{"formula": "InGaZnO4 (amorphous)", "case": "Zn atom (neighbours O at 1.89 and 1.99 Å; H at 1.57 Å; nearest metal Zn at 2.94 Å; 1.57 Å from the defect) at an O vacancy holding one H (charge +1; as H on metal; the missing O was bonded to 1 Ga and 2 Zn; nearest metals Zn at 1.8 Å, Zn at 2.6 Å, Ga at 3.5 Å, Zn at 3.6 Å and Zn at 3.6 Å)", "xc": "r2SCAN ΔSCF", "remark": "not checked against measurements; a learned potential made the glass; includes a lasting rearrangement of the glass; without the cell's charged background, about 0.2 eV higher per unit of positive charge", "core-level Zn 2p binding-energy shift (relative to its element's mean in the defect-free film) [eV]": 1.09}